Simulation summary

At the GGA-PBE level, Cd₂MgPr (space group Fm3̄m) shows a net magnetic moment of 0.60 μB/atom. At the GGA-PBE level, O₈Ti₂VW (space group Cm) shows a net magnetic moment of 0.20 μB/atom. At the GGA-PBE level, AlCoNiTi(110) (space group P4mm) (6.2 Å film) shows a density of states within about 0.2 eV of the Fermi level of 0.698 states/eV per atom. According to PBEsol+D3(BJ), AlAs₂Ga₂Sb(010) (space group Imm2) (4.1 Å film) (remark: doubtful: it includes the strain energy of another functional's geometry) has a surface energy of 0.78 J/m2. At the r²SCAN+rVV10 level, HfSe₄Ta (space group P3̄m1) shows a density of states within about 0.4 eV of the Fermi level of 0.329 states/eV per atom. At the RPBE level, CuMgS₂(100) (space group C2/m) (6.7 Å film) shows a calculated band gap of 0.00 eV. According to PBE+D3(BJ), a Li substitutional on Zn (LiZn) in Mg₃O₄Zn (space group Pm3̄m) (1 in 4) has a substitution energy of -0.10 eV. According to HSE06@PBE, an atomically thin sheet of GaInS₂ (space group R3m) (2 layers) has a calculated smallest direct gap of 2.201 eV. According to GGA-PBE, a Ta substitutional on Re (TaRe) in cubic O₃Re (space group Pm3̄m) (25% Ta) (remark: doubtful) has a density of states within about 0.4 eV of the Fermi level of 0.194 states/eV per atom. According to PBE+D3(BJ), Al substituting for Nb in WNbO4 (space group P-6m2) (1 in 4) has a lattice constant a of 2.869 Å, a lattice constant c of 9.864 Å, a mean distance from the doped site to its 6 nearest neighbours of 1.965 Å and a change in volume per atom of -1.464 %. According to DFT-LDA, MoNi3 (space group Pmmn) has a formation energy of -0.14 eV/atom. According to GGA-PBEsol, GeNi₂Si(010) (space group P2₁/m) (3.4 Å film) has a work function of 4.63 eV. At the GGA-PBE level, a neutral Ge-site vacancy (VGe) (6-fold site) in Ge₃N₈Si₃ (space group R3̄m) (28-atom cell) shows a largest spin moment on one atom of 0.211 μB. According to GGA-PBE, S₄SnZr (space group Imma) has a formation energy of -0.90 eV/atom. At the DFT-LDA level, CN₂NbTa₂(010) (space group Amm2) (13.7 Å film) shows a work function of 4.68 eV. According to GGA-PBE, Ge₂Ni₄PtSiTi₄ (space group Pm) has a density of 7.792 g/cm³, a mean distance to the nearest neighbour of 2.440 Å, a lattice constant a of 6.293 Å, a lattice constant b of 3.685 Å, a lattice constant c of 7.309 Å and a β of the conventional cell of 92.39 °. At the r²SCAN level, CNbTa(112̄0) (space group P3m1) (4.7 Å film) (remark: doubtful: it includes the strain energy of another functional's geometry) shows a surface energy of 3.34 J/m2. At the GGA-PBE level, As₇Fe₃NiSb (space group Pm) shows a formation energy of -0.21 eV/atom. According to GGA-PBEsol, a neutral Lu-site vacancy (VLu) in LuNiP (space group F4̄3m) (24-atom cell) (remark: doubtful: the moment doesn't fit the electron count, so bands are partly filled on this k-mesh) has a net spin moment of the cell of 1.591 μB and a largest spin moment on one atom of 0.314 μB. According to PW91, LaNiZn (space group P6̄2m) (remark: doubtful: it includes the strain energy of another functional's geometry) has a formation energy of -0.39 eV/atom. At the PBEsol+D3 level, Se substituting for As in Hg2AsI (space group R3m) (25% Se) shows a density of states within about 0.4 eV of the Fermi level of 0.200 states/eV per atom. According to DFT-LDA, an atomically thin sheet of Al₅GaSe₄Te₂ has a hole mass (harmonic mean over directions) of 0.260 m_e. At the GGA-PBE level, GaIn₃Te₄(100) (space group I4̄2m) (4.1 Å film) shows an electron affinity of 4.28 eV. According to PW91, HfZrSi2S2 (space group Imma) (remark: doubtful: it includes the strain energy of another functional's geometry) has an energy of mixing from ZrSiS and HfSiS in the P4/nmm structure of -0.113 meV/atom.